{"formula": "hexagonal arsenic monosulfide (AsS)", "sg": "P6₃/mmc, hexagonal", "case": "pressurized to 4.5 GPa", "xc": "DFT-r2SCAN", "remark": "doubtful", "average vF [10⁵ m/s]": 9.853}
{"formula": "orthorhombic Ba₂Bi₂O₅", "sg": "Ima2, orthorhombic", "case": "under biaxial strain of -4.5% in the (001) plane, other dimensions fixed", "xc": "DFT-HSE06", "remark": "doubtful: two programs disagree under PBEsol", "calculated energy band gap [eV]": 2.0}
{"formula": "orthorhombic CdSnSSe", "sg": "Pmm2, orthorhombic", "xc": "DFT (LDA)", "volume [Å³ per atom]": 22}
{"formula": "tetragonal Sr₂CaPBi", "sg": "P4/mmm, tetragonal", "case": "pressurized to 1.5 GPa", "xc": "DFT (LDA)", "volume [Å³ per atom]": 32}